Tl2PbW2O8 (R-3m); r2SCAN+rVV10; net magnetic moment 0.00 μB/atom